{"formula": "FePt2Mn", "sg": "Pmmm", "xc": "PBEsol", "remark": "not the ground state", "mass per unit volume [g/cm³]": 15.12, "mean nearest-neighbor separation [Å]": 2.666, "lattice constant a [Å]": 2.744, "unit-cell edge length b [Å]": 3.682, "lattice parameter c [Å]": 5.445, "average nearest-neighbor distance at the 12-coordinate Mn site [Å]": 2.695}
{"formula": "CrW3C2N2", "sg": "Fmm2", "case": "-2.4% biaxial strain in the (001) plane", "xc": "PBEsol", "remark": "doubtful", "E_strain [meV per atom]": 33.63}
{"formula": "ordered Si0.5Ge0.5", "sg": "Pmma", "xc": "rSCAN", "average volume per atom [Å3/atom]": 21}
{"formula": "ScIn2AlO6", "sg": "R3", "case": "+2.4% equibiaxial strain in (0001)", "xc": "HSE06", "calculated direct gap E_g,dir [eV]": 4.256}
{"formula": "FeNi3Zn3O8", "sg": "R-3m", "xc": "PBE+U", "calculated band gap on the k-point mesh, which may exceed the true gap (0 if below 0.1 eV) [eV]": 0.00}
{"formula": "CsAu3Se2", "sg": "P-3m1", "xc": "MACE-MPA-0+D3(BJ) (machine-learned potential)", "remark": "doubtful: it relaxed to a cell whose proportions differ from the given one's by over 8%", "lowest ω_opt(Γ) (< 0 if imaginary) [cm-1]": 34.95}
{"formula": "GaAlO3", "sg": "R32", "case": "sheared by +4.5% between the [11-20] and [1-100] axes", "xc": "PBEsol", "E_strain [meV per atom]": 7.330, "shearing stress (τ) [GPa]": 5.681}
{"formula": "Y3InP4", "sg": "Pm-3m", "xc": "r²SCAN", "ΔE_f [eV per atom]": -1.4}
{"formula": "GaB3SbAs3", "sg": "Ima2", "case": "ordered, space group Cm, 42% unlike pairs", "xc": "PBEsol", "ΔE_f [eV per atom]": 0.2}
{"formula": "CaO3", "sg": "Pmm2", "xc": "r²SCAN", "remark": "doubtful: it includes the strain energy of another functional's geometry", "ΔE_f [eV per atom]": -1.0}
{"formula": "lanthanum oxyselenide (La2O2Se)", "sg": "P-3m1", "case": "(0001) in-plane biaxial strain of -3%, no out-of-plane cell relaxation", "xc": "HSE06@PBE", "calculated direct gap E_g,dir [eV]": 3.898}
{"formula": "θ-CuGa2", "sg": "P4/mmm", "case": "+1% uniaxial strain along [110]", "xc": "CHGNet 0.3.0 (machine-learned potential)", "E_strain [meV per atom]": 0.154, "tension-positive uniaxial stress [GPa]": 0.293}